First-principles data

We ran r²SCAN on tetragonal WMo8 (space group I4/mmm) and found that its average volume per atom is 15.7 Å^3/atom.